{"compound": "ScPt2", "space_group": "Fd-3m, cubic", "method": "DFT (r2SCAN)", "bulk modulus [GPa]": 197}
{"compound": "Sr4Zn3Ge", "space_group": "Pmm2, orthorhombic", "method": "DFT (r2SCAN)", "bulk modulus [GPa]": 29}
{"compound": "SrTi2O5", "space_group": "C2", "method": "DFT (r2SCAN)", "bulk modulus [GPa]": 137}
{"compound": "cadmium orthoarsenate", "space_group": "P2_1/c, monoclinic", "method": "r²SCAN+rVV10", "bulk modulus [GPa]": 58}